Calculated properties

[PBEsol] La2Ni2Sn (P4/mbm), (100) surface, 3.7 Å film: density of states within about 0.2 eV of the Fermi level = 1.100 states/eV per atom
[vdW-DF-C09] Na3GaI4 (I4/mmm), neutral Na vacancy (site 1 of 2), 32-atom cell, from the pure elements (remark: doubtful: it includes the strain energy of another functional's geometry): formation energy = 2.8 eV
[PBEsol] SnPd₆Ca₂ (P3̄m1, #164): lowest optical phonon at the zone centre (negative if imaginary) = 67.38 cm⁻¹
[r2SCAN] Sn₂CdBeAs₄ (I4̄, #82), (100) facet, 5.8 Å film: surface energy = 0.7 J/m2
[PBEsol] Sn₂CaSe₃ (C2/m, #12) (remark: doubtful: it relaxed to a cell whose proportions differ from the given one's by over 8%): electron effective mass = 0.16 m_e
[r²SCAN+D3(BJ)] VW₃S₆Se₂ (Imm2, #44): lattice constant a = 3.203 Å, lattice constant b = 24.81 Å, lattice constant c = 5.546 Å
[HISS] SnPd₄Sc₂Mg (R3̄m, #166), (112̄0) facet, 11.4 Å film (remark: doubtful: it includes the strain energy of another functional's geometry): surface energy = 1.3 J/m2
[BEEF-vdW] Ca3ZnAl3Sn2 (P31m), Sb substituting for Sn, 1 in 12: density of states within about 0.4 eV of the Fermi level = 0.358 states/eV per atom
[rev-vdW-DF2] TaHf₂S₂Se₄ (P3m1, #156), neutral Ta vacancy, 36-atom cell: density of states within about 0.4 eV of the Fermi level = 0.212 states/eV per atom
[PBEsol] MoZrSi (Pnma, #62), (001) facet, 4.1 Å film: work function = 4.3 eV
[PBEsol+DMFT] NiRb₃O₂, slab cut parallel to the (100) plane, about 9 Å thick, with Cs for the outermost Rb: largest lasting moment of a d shell in the paramagnet = 1.027 μB, largest instantaneous moment of a d shell = 1.179 μB
[r²SCAN+rVV10] AuPt₅Mg₆ (P2/m, #10), neutral Au-on-Mg antisite defect (next to 2 Au, 4 Mg and 6 Pt), 24-atom cell, from the pure elements (remark: doubtful: it includes the strain energy of another functional's geometry): formation energy = 1.3 eV
[optB88-vdW] Mo₂Ti, slab cut parallel to the (110) plane, about 11 Å thick, with Nb for the outermost Ti: work function = 4.6 eV
[PBEsol] AlCr (Pnma, #62), neutral Cr vacancy (next to 8 Al and 6 Cr), 32-atom cell (remark: doubtful): mean outward shift of the defect site's first shell of neighbours = -0.096 Å, largest shift of a host atom = 1.849 Å
[revTPSS] Zr₆CN₅ (C2/m, #12) (remark: doubtful: it includes the strain energy of another functional's geometry): formation energy = -1.8 eV/atom
[r²SCAN+rVV10] InKCl₃ (R3̄, #148), Pb dopant on an In site (site 2 of 2), 25% Pb: net spin moment of the cell = 1 μB, largest spin moment on one atom = 0.325 μB
[rSCAN] Hg₂Cd₂MgSe₅ (I4̄m2, #119) (remark: doubtful: it includes the strain energy of another functional's geometry): formation energy = -0.7 eV/atom
[r2SCAN] PtTl₂Cl₅Br (I4mm, #107), (100) facet, 10.4 Å film: ionization potential = 7.1 eV
[DD-RSH-CAM] Bi2O2Se (I4/mmm), Ru substituting for Bi, 6.25% Ru: calculated widest gap near the Fermi level = 1.186 eV, calculated gap between filled and empty levels = 1.186 eV, net spin moment of the cell = 5 μB, largest spin moment on one atom = 3.553 μB
[HSE06] PtLaSbO₆ (P312, #149), (112̄0) facet, 7.9 Å film: electron affinity = 4.6 eV
[r2SCAN] AgPtF₆ (R3̄, #148), neutral H at an interstitial site, 32-atom cell: largest shift of a host atom = 0.443 Å
[r2SCAN] Sn₂W₃TaHf₂ (Cm, #8) (remark: doubtful: it includes the strain energy of another functional's geometry): energy of mixing from HfW2Sn and HfTa2Sn in the P21/m structure = -19.48 meV/atom
[r2SCAN] SnCdAsSb (I2₁2₁2₁, #24): formation energy = -0.1 eV/atom
[PBEsol] IrV₅ (Cmmm, #65), (100) facet, 8.5 Å film: density of states within about 0.2 eV of the Fermi level = 0.974 states/eV per atom